Computed values

MACE-MPA-0 (machine-learned potential) run on WFeIr6 (P4/mmm) finished: isotropic shear modulus μ (Hill approximation) = 220.5 GPa, Young's modulus E in the Hill approximation = 545.7 GPa, VRH Poisson's ratio = 0.237, isotropic aggregate V_P = 5.668 km/s, transverse elastic wave velocity in the polycrystal = 3.326 km/s, θ_D from the mean sound velocity = 450.1 K
rev-vdW-DF2 run on HfSSe (P2) (remark: doubtful: it relaxed to a cell whose proportions differ from the given one's by over 8%) finished: isotropic shear modulus μ (Hill approximation) = 9.43 GPa, Young's modulus E in the Hill approximation = 24.54 GPa, VRH Poisson's ratio = 0.301
MACE-MPA-0 (machine-learned potential) run on NiVSb2 (P6_3/mmc) finished: isotropic shear modulus μ (Hill approximation) = 38.59 GPa, Young's modulus E in the Hill approximation = 101.2 GPa, c11 = 117.5 GPa, c12 = 63.31 GPa, c13 = 75.44 GPa, c33 = 151.0 GPa
MACE-MPA-0 (machine-learned potential) run on La3NiN3 (P4/mmm) finished: isotropic shear modulus μ (Hill approximation) = 39.76 GPa, Young's modulus E in the Hill approximation = 106.2 GPa, c11 = 191.1 GPa, c12 = 66.05 GPa, c13 = 66.92 GPa, c33 = 190.6 GPa
PET-OMat-S (machine-learned potential) run on CoIrAgAl3 (I4/mmm) finished: isotropic shear modulus μ (Hill approximation) = 57.32 GPa, Young's modulus E in the Hill approximation = 151.3 GPa, c11 = 244.1 GPa, c12 = 83.08 GPa, c13 = 118.7 GPa, c33 = 152.3 GPa
PET-OMAD-S (machine-learned potential) run on Cd4SnSTe4 (R-3m) finished: isotropic shear modulus μ (Hill approximation) = 22.75 GPa, Young's modulus E in the Hill approximation = 59.93 GPa, c11 = 83.31 GPa, c12 = 39.00 GPa, c13 = 42.16 GPa, c33 = 79.06 GPa
PET-OMat-S (machine-learned potential) run on U3As4 (I-43d) finished: isotropic shear modulus μ (Hill approximation) = 50.02 GPa, Young's modulus E in the Hill approximation = 128.0 GPa, c11 = 180.8 GPa, c12 = 54.86 GPa, c44 = 42.86 GPa, VRH Poisson's ratio = 0.280
PET-OMat-S (machine-learned potential) run on Mn4Ir2Co (R-3m) finished: isotropic shear modulus μ (Hill approximation) = 45.79 GPa, Young's modulus E in the Hill approximation = 123.5 GPa, c11 = 223.8 GPa, c12 = 116.8 GPa, c13 = 89.94 GPa, c33 = 196.0 GPa
MACE-MPA-0 (machine-learned potential) run on Au2GaSn2 (Cmc2_1) finished: isotropic shear modulus μ (Hill approximation) = 13.05 GPa, Young's modulus E in the Hill approximation = 36.17 GPa, VRH Poisson's ratio = 0.386, isotropic aggregate V_P = 2.752 km/s, transverse elastic wave velocity in the polycrystal = 1.188 km/s, θ_D from the mean sound velocity = 136.3 K
Stillinger-Weber (force field) run on Hg3Cd5S7Se (P3m1) finished: isotropic shear modulus μ (Hill approximation) = 32.91 GPa, Young's modulus E in the Hill approximation = 83.96 GPa, c11 = 109.0 GPa, c12 = 41.04 GPa, c13 = 37.02 GPa, c33 = 113.3 GPa
PET-OMat-S (machine-learned potential) run on PbCoS2 (P4/nmm) finished: isotropic shear modulus μ (Hill approximation) = 15.73 GPa, Young's modulus E in the Hill approximation = 43.48 GPa, c11 = 102.9 GPa, c12 = 61.92 GPa, c13 = 35.75 GPa, c33 = 88.67 GPa
PET-OMat-S (machine-learned potential) run on Sc3As2S (P6_3/mmc) finished: isotropic shear modulus μ (Hill approximation) = 52.39 GPa, Young's modulus E in the Hill approximation = 130.7 GPa, c11 = 144.6 GPa, c12 = 51.11 GPa, c13 = 57.85 GPa, c33 = 152.9 GPa
EAM (force field) run on CoNi12Au3 (P4/mmm) finished: isotropic shear modulus μ (Hill approximation) = 55.85 GPa, Young's modulus E in the Hill approximation = 149.6 GPa, c11 = 201.1 GPa, c12 = 134.7 GPa, c13 = 133.7 GPa, c33 = 189.2 GPa
PET-MAD-S 1.6 (machine-learned potential) run on CdZrN2 (I4_1/amd) finished: isotropic shear modulus μ (Hill approximation) = 85.29 GPa, Young's modulus E in the Hill approximation = 220.0 GPa, c11 = 328.3 GPa, c12 = 168.2 GPa, c13 = 124.4 GPa, c33 = 180.9 GPa
PET-OMat-S (machine-learned potential) run on Ag5Ni4 (I4/mmm) finished: isotropic shear modulus μ (Hill approximation) = 34.69 GPa, Young's modulus E in the Hill approximation = 94.43 GPa, c11 = 143.1 GPa, c12 = 92.96 GPa, c13 = 104.2 GPa, c33 = 130.6 GPa
PET-OMat-S (machine-learned potential) run on In4Al3P6As (R3m) finished: isotropic shear modulus μ (Hill approximation) = 35.58 GPa, Young's modulus E in the Hill approximation = 90.34 GPa, c11 = 118.3 GPa, c12 = 41.13 GPa, c13 = 34.07 GPa, c33 = 133.0 GPa